Calculated properties

La2Mg3Cu2Al (#8) by r2SCAN meta-GGA -> real part of the relative permittivity at 633 nm -8.3, imaginary part of the relative permittivity at 633 nm 26
Sc2IrAuGa4 (Amm2) by r2SCAN meta-GGA -> real part of the relative permittivity at 633 nm 1.7, imaginary part of the relative permittivity at 633 nm 23
YPd4Ge (#51) by r2SCAN meta-GGA -> real part of the relative permittivity at 633 nm -3.0, imaginary part of the relative permittivity at 633 nm 23
Sc6Si5 (#72) by r2SCAN meta-GGA -> real part of the relative permittivity at 633 nm 1.8, imaginary part of the relative permittivity at 633 nm 22
TiCr2Mn3 (#123) by r2SCAN meta-GGA -> real part of the relative permittivity at 633 nm 3.0, imaginary part of the relative permittivity at 633 nm 12
Sr3Zn2Sb4 (#12) by r2SCAN+rVV10 -> real part of the relative permittivity at 633 nm 18, imaginary part of the relative permittivity at 633 nm 5.0
LaRh2GaSi (I4mm) by r2SCAN meta-GGA -> real part of the relative permittivity at 633 nm 1.0, imaginary part of the relative permittivity at 633 nm 15
TiNb3Ga2N2 (P3m1) by r2SCAN meta-GGA -> real part of the relative permittivity at 633 nm 8.9, imaginary part of the relative permittivity at 633 nm 27
BaRuIrSi2 (#119) by r2SCAN meta-GGA -> real part of the relative permittivity at 633 nm 3.7, imaginary part of the relative permittivity at 633 nm 12
La2Sc2Sb2P (#139) by r2SCAN+rVV10 -> real part of the relative permittivity at 633 nm 6.4, imaginary part of the relative permittivity at 633 nm 8.3
Zr3IrAu2Zn3 (#189) by r2SCAN meta-GGA -> real part of the relative permittivity at 633 nm 11, imaginary part of the relative permittivity at 633 nm 20
CaSc2In3 (#123) by r2SCAN meta-GGA -> real part of the relative permittivity at 633 nm 0.72, imaginary part of the relative permittivity at 633 nm 23
InSb3 (Amm2) by r2SCAN+rVV10 -> real part of the relative permittivity at 633 nm -11, imaginary part of the relative permittivity at 633 nm 30
Sc4IrPd3 (#123) by r2SCAN meta-GGA -> real part of the relative permittivity at 633 nm -4.3, imaginary part of the relative permittivity at 633 nm 7.9
BaZn2In2 (I4/mmm) by r2SCAN meta-GGA -> real part of the relative permittivity at 633 nm -1.8, imaginary part of the relative permittivity at 633 nm 22
Nb2CoNi3 (#194) by r2SCAN meta-GGA -> real part of the relative permittivity at 633 nm -10, imaginary part of the relative permittivity at 633 nm 30
Ca4Ga3Sn (#25) by r2SCAN meta-GGA -> real part of the relative permittivity at 633 nm 4.5, imaginary part of the relative permittivity at 633 nm 17
HfMoC2 (#160) by r2SCAN meta-GGA -> real part of the relative permittivity at 633 nm 31, imaginary part of the relative permittivity at 633 nm 20
Ba3Pt2Ga9 (#71) by r2SCAN meta-GGA -> real part of the relative permittivity at 633 nm -2.0, imaginary part of the relative permittivity at 633 nm 22
C14 TaCr2 by r2SCAN meta-GGA -> real part of the relative permittivity at 633 nm 12, imaginary part of the relative permittivity at 633 nm 40
Rh2CuGe (#123) by r2SCAN meta-GGA -> real part of the relative permittivity at 633 nm 3.6, imaginary part of the relative permittivity at 633 nm 20
C14 CaMg2 by r2SCAN meta-GGA -> real part of the relative permittivity at 633 nm -14, imaginary part of the relative permittivity at 633 nm 5.2
Ag5SbS6 (#12) by r2SCAN meta-GGA -> real part of the relative permittivity at 633 nm 1.8, imaginary part of the relative permittivity at 633 nm 3.8
ScRh2P2 (#139) by r2SCAN meta-GGA -> real part of the relative permittivity at 633 nm 0.22, imaginary part of the relative permittivity at 633 nm 18